Calculated properties

crystal & space group & theory & result \\
\hline
Cl4 Mn1 Rb1 & #148 & GGA-PBE & calculated smallest direct gap 1.59 eV \\
Cd1 Na2 Se2 & #62 & r²SCAN+rVV10 & calculated smallest direct gap 1.70 eV \\
α-lithium ferrophosphate & - & r²SCAN+U & calculated smallest direct gap 3.46 eV \\
lutetium digermanate & #12 & HSE06 & calculated smallest direct gap 5.74 eV; density ρ 6.71 g/cm³; E_compound − E_competing phases -23 meV atom⁻¹ \\
B2 K1 O6 P1 & #4 & HSE06 & calculated smallest direct gap 8.18 eV \\
Br4 Cu1 Y1 & #88 & r²SCAN+rVV10 & calculated smallest direct gap 2.34 eV \\
B2 Ba2 Eu1 O6 & #8 & r²SCAN & calculated smallest direct gap 0.14 eV \\
ClF3 & Pnma & r²SCAN+rVV10 & calculated smallest direct gap 3.24 eV \\